Simulation summary

| Compound | Space group | Case | Functional | Remark | Result |
|---|---|---|---|---|---|
| (101) α-cristobalite SiO2 bearing 4.9 NH2 groups per nm² | - | etch step (*O)SiF3 + H2O(g) → *OH + SiF3(OH)(g) (H2O breaking the last Si-O back bond; once the site has reacted with 2 HF), cell area 1.63 nm² | HSE06-D3(BJ)//r2SCAN+rVV10 | the surface is metastable, as it has a lower form | position of the slab's lowest empty electronic level after the step and loss of any gaseous product (vacuum level set to zero) -0.73 eV |
| SiHCl3* dissociation to SiHCl2* + Cl* on the (10-12) face of Si-terminated TaSi2 carrying 7.9 CH3 per nm² | - | supercell area of 1.53 nm² | rev-vdW-DF2 | the layer has a lower arrangement that the search missed; the barrier may be too high, as the path starts above the reactants' lowest state; the surface itself rearranges; the layer rearranges into a higher form than its reference, and a lower one may exist; the barrier may be too low, as DFT didn't follow the whole path | r(Si···Cl) of the scissile bond in the transition structure 3.03 Å; imaginary frequency of the transition state (magnitude, rigid slab) 66 cm⁻¹; q_Bader(ads) at the TS -0.75 e; ZPE difference between transition state and initial state -0.07 eV |
| reaction cyclo[CCCHCHCHCH]* → CCHCHCHCHC* on Si/Ti-terminated C54-TiSi2(131) (axes a < b < c) | - | - | harmonic transition-state theory on optB88-vdW//rev-vdW-DF2 | the same calculation in rev-vdW-DF2 missed its lab check on barriers; a much lower path may exist | log10 of the forward rate constant in s⁻¹ at 200 °C -2.0; log10 of the forward rate constant in s⁻¹ at 300 °C 0.9; log10 of the forward rate constant in s⁻¹ at 400 °C 2.9; log10(k_rev/s⁻¹) at 300 °C 5.0 |
| a-InGaO (In:Ga = 1:5) | - | O atom (bonded to 1 In and 2 Ga; 2.74 Å from the defect) at an O vacancy holding one H (charge +1; as H on metal; the missing O was bonded to 1 In and 2 Ga; nearest metals Ga at 1.9 Å, Ga at 2.1 Å, In at 2.2 Å, Ga at 3.6 Å and Ga at 3.6 Å) | DFT (r2SCAN) | not checked against measurements; a learned potential made the glass; without the cell's charged background, about 0.2 eV higher per unit of positive charge; with the core hole its sign may differ | O 1s BE shift (initial state only) vs. mean O BE of the defect-free film 0.27 eV; initial-state ΔBE(O 1s) vs. the same atom without the defect 0.17 eV |
| amorphous In-Ga-Zn-O (In:Ga:Zn = 1:1:4) | - | Zn atom (neighbours O at 1.91, 1.92, 2.06 and 2.06 Å; nearest metal Ga at 2.86 Å; 6.32 Å from the defect) at an O vacancy holding one H (charge 0; as H on metal; the missing O was bonded to 2 Ga and 2 Zn; nearest metals Ga at 1.8 Å, Zn at 1.8 Å, Zn at 2.5 Å, Ga at 2.6 Å and Zn at 3.3 Å) | HSE06 on r2SCAN geometries | not checked against measurements; a learned potential made the glass; it may ionize in a larger cell; the isotropic part lacks core polarization; this form is never the stable one in HSE06 | zinc-67 isotropic hyperfine constant 13.8 MHz; zinc-67 principal hyperfine parameter A of smallest magnitude 13.3 MHz; ⁶⁷Zn hyperfine principal value (intermediate in magnitude) 13.4 MHz; largest-magnitude principal component of the zinc-67 hyperfine interaction 14.7 MHz |
| BN | No. 216 | substitutional La impurity at the B site (La_B), +2 charge state, excluding phonon scattering by free carriers | HSE06 (partly with r2SCAN force constants) + T-matrix and Boltzmann transport | the same calculation in r2SCAN missed its lab check on dopants that give free carriers; the defect's scattering is probably a little low; from a small supercell, whose images affect the defect strongly | concentration of defects at which the phonon thermal conductivity at 300 K falls by 10% 1.8e+18 cm⁻³; concentration of defects at which the phonon thermal conductivity at 300 K falls by 50% 3.2e+19 cm⁻³ |
| wurtzite GaN | - | vacancy-In pair (V_Ga–In_Ga), M_tot = 2 μ_B at q = +1, M_tot = 3 μ_B at q = 0 | hybrid DFT (HSE06) | the same atoms are lower as another defect; may be a broken-symmetry spin state; the spin is unsure; the carrier changes its orbital on the way; from an extrapolated curve; such barriers missed their lab check, and real ones can be far lower | height of the crossing point above the initial-state minimum in the configuration coordinate diagram, hole capture at q = 0 0.02 eV |
| TiN/o-Hf0.5Zr0.5O2/TiN stack in short circuit ((001)-oriented Pca2_1 film, N-terminated (111) electrodes) | - | cation-ordered alloy, 8 cation planes thick, rocksalt TiN coherently strained to the film, sharp interfaces, no domain walls, P with respect to cubic fluorite, hydrogen excess of 1/2 per outermost cation at the upper interface, P toward that interface | r2SCAN+rVV10 | not checked against measurements; an electrode reconstructed; an electrode reconstructed in the reference capacitor; includes any change in the interface's reconstruction | H uptake energy of the interface relative to the stoichiometric interface and H2 at 0 K, uncorrected -0.49 eV per H added |
| gas-phase protolysis Ta((CH3)3CN)(N(CH3)2)3 + CH3CH(CH3)OH → Ta(CH3CH(CH3)O)((CH3)3CN)(N(CH3)2)2 + HN(CH3)2 | - | - | PW6B95-D3(BJ)//ωB97X-D3(BJ) | the same calculation in ωB97M-V missed its lab check on activation energies | singlet TS enthalpy relative to isolated reactants (T = 298 K) -23.4 kJ/mol |
| reaction SiH2Cl2* → SiH2Cl* + Cl* on Si-terminated IrSi(011) (axes b < a < c) precovered with 4.4 PF3 per nm² | - | supercell area of 1.57 nm² | rev-vdW-DF2 | this method missed its lab check on clean surfaces' barriers; the clean surface's value is doubtful; it binds differently on the clean surface | ΔEa,app (covered − clean), with gas-phase reference states 1.03 eV |
| Zn2SnO4 (P4122):Hf_Zn 12.5%, 3.1×10²¹ cm⁻³ | - | periodically repeated neutral dopants, site with 6 O neighbors and point symmetry 1, r2SCAN lattice constants of the pristine host, no SOC | DFT (r2SCAN) | not checked against measurements; another form is close in energy, and other methods may prefer it | shift on doping of the fourth-lowest level into which the valence band edge splits 0.001 eV; spectral weight of the fourth-lowest level into which the valence band edge splits 35 % |
| clean Rh(111) | - | N atom (bonded to O and Co) of intact adsorbed Co(CO)3(NO), θ = 1.01 nm⁻² | PBEsol ΔSCF on r2SCAN+rVV10 geometries | not checked against measurements; at best metastable, as a reacted form is lower | N 1s BE shift (adsorbate-free surface WF added, ref. N bound to O and Co in Co(CO)3(NO) gas) -2.82 eV |
| surface-hydroxylated α-Al2O3(0001) with bridge-bonded OH at an areal density of 15.3 nm⁻² | - | band of the symmetric C-H stretch of CH2 bonded to C and Ru (2 modes per cell) at the reacting site after the step Ru(dmbd)(CO)3 → Ru(dmbd)(CO)2* + CO (dmbd = 2,3-dimethylbutadiene), 1.4 nm² surface cell | rev-vdW-DF2 | the product may have lower forms | mean internuclear distance r of the bonds taking part in the stretch 1.097 Å |
| As-vacancy defect near the interface of pseudomorphically strained In0.5Ga0.5P on GaAs(001) | - | GaAs side of interface 1, depth 2.1 Å, 4 Ga first neighbours | hybrid DFT (HSE06) | one site in one model; a metastable level; the defect moves or rebonds away from this site; includes a wider rearrangement of the stack; not converged with the cell's size; this method missed its lab check | ε_vert(-2→-3) − E_VBM(GaAs) 1.28 eV; E(q = -3, geometry of q = -2) − E(q = -3, relaxed geometry) 0.49 eV; ε_vert(-3→-2) − E_VBM(GaAs) 0.58 eV; E(q = -2, geometry of q = -3) − E(q = -2, relaxed geometry) 0.21 eV; offset ΔQ of the potential energy minima in the configuration coordinate diagram, -2/-3 8.3 amu^½ Å |
| cyclo-C(CH2)CHCHCHCH–Ir adsorbed on Ir(211) with 3.7 O per nm² preadsorbed | - | supercell area of 1.09 nm² | RPBE//rev-vdW-DF2 | the same calculation in rev-vdW-DF2 missed its lab check on clean surfaces; an adsorbate's ring lies on the surface, and has nearly left its metal; it binds differently on the clean surface | change in adsorbate binding energy from the clean surface (positive = weakened, negative = strengthened) 0.81 eV |
| amorphous In-Ga oxide (In:Ga = 3:1) | - | In atom (neighbours O at 2.11, 2.12, 2.14, 2.17, 2.21 and 2.57 Å; nearest metal In at 3.22 Å; 2.6 Å from the defect) at interstitial H (charge +1; as a hydroxyl; nearest metals Ga at 2.4 Å, In at 2.6 Å, In at 2.7 Å, In at 2.8 Å and In at 3.1 Å) | HSE06 ΔSCF on r2SCAN geometries | not checked against measurements; a learned potential made the glass; without the cell's charged background, about 0.2 eV higher per unit of positive charge | In 3d core-level binding energy shift relative to the In average in the defect-free film 0.22 eV |
| bare m-ZrO2(-111) surface | - | surface Zr atom (bonded to 6 O, and to F of the adsorbate; 0.8 Å below the adsorbate-free surface's top heavy atom) beside intact adsorbed HF, θ = 0.75 nm⁻² | r2SCAN+rVV10 | at best metastable, as a reacted form is lower | shortest Zr–O bond 1.98 Å; longest Zr-O bond distance 2.31 Å; surface–adsorbate Zr–F bond length 2.45 Å |
| entrance-channel complex of the gas-phase WO(OH)2F2 + H2O → WO(OH)3F + HF protolysis | - | 2S+1 = 1 | r2SCAN-D4//ωB97X-D3(BJ) | not checked against measurements | ΔH(298 K) relative to separated reactants -61.7 kJ/mol |
| zinc-blende InP | No. 216 | vacancy-S pair (V_P–S_P), charge +1, spin 1/2, about C1 symmetry, nucleus: P with 4 In at 2.55 to 2.57 Å, 2.57 Å from the atom with the most spin | DD-PBE0 on HSE06 geometries | this charge is never the stable one | spin-up minus spin-down electron count in the atom's Voronoi cell 0.059 electrons |
| a-InZnO (In:Zn = 2:1) | - | Zn atom (bonded to 4 O; 3.01 Å from the defect) at interstitial H (charge -1; as H on metal; nearest metals In at 1.8 Å, Zn at 2.2 Å, Zn at 2.5 Å, In at 2.7 Å and In at 3.0 Å) | HSE06 on r2SCAN geometries | such values missed their lab check; a learned potential made the glass; usually not the lowest form at this charge; includes a lasting rearrangement of the glass | C_Q (e²qQ/h) of ⁶⁷Zn 24.0 MHz |
| gaseous C10H24B2N4 (SMILES CN(C)B(C#CB(N(C)C)N(C)C)N(C)C) | - | from the crystal with space group P-1, 4 formula units per primitive cell | rev-vdW-DF2 | - | magnitude of the molecular dipole 0.00 D; average B-C bond distance 1.540 Å; average B-N bond distance 1.433 Å |
| HfO2 | No. 29 | Zr-La pair (Zr_Hf–La_Hf), charge 0, spin 1/2, about C1 symmetry, nucleus: O with 1 O at 2.08 Å, 2 Hf at 2.09 to 2.10 Å and 1 La at 2.32 Å, with the most spin | PBEsol on HSE06 geometries | a lower, rearranged state exists; the electron may be partly the host's own | a_iso(¹⁷O) -36.4 MHz; axial component of the ¹⁷O hyperfine tensor, (A∥ − A_iso)/2 -69.5 MHz; electric quadrupole interaction constant eQV_zz/h of O-17 -6.64 MHz; spin-up minus spin-down electron count in the atom's Voronoi cell 0.433 electrons |
| O interstitial near the amorphous HfO2/amorphous In2O3 interface | - | at a depth of 3.4 Å in amorphous HfO2 from interface 2, bonded to 3 Hf + 1 O for q = 0 and to 3 Hf for q = -2 | HISS | one site in one model; its depth differs with its charge; the same calculation in HSE06 missed its lab check | 0/-2 CTL referenced to the VBM of amorphous In2O3 2.81 eV |
| MgZnO2 | No. 26 | substitutional S impurity at the O site (S_O), ordered alloy, substitution at a 2a site surrounded by 2 magnesium and 2 zinc atoms, on average 1.98 Å away | r2SCAN with HSE06 band edges | - | no-phonon line energy for electron trapping by the defect in charge state +1 2.99 eV; Franck-Condon shift dFC for capture of an electron by a center of charge +1 0.41 eV; ⟨ħω⟩ (e⁻ capture, initial q = +1) 60 meV; Huang–Rhys factor S (lower bound, electron capture, q = +1) 6.8; classical barrier height Eb for radiationless electron capture at defect charge +1 4.09 eV; photoluminescence linewidth at 300 K for recombination of a conduction-band electron with the defect in charge state +1 0.41 eV |